DFT results

| compound | symmetry | method | lattice constant a [Å] | lattice constant c [Å] | density [g/cm³] | mean distance to the nearest neighbour [Å] |
|---|---|---|---|---|---|---|
| Cs$_2$FBr | P4/mbm | GGA-PBEsol | 8.241 | 4.002 | 4.457 | 3.038 |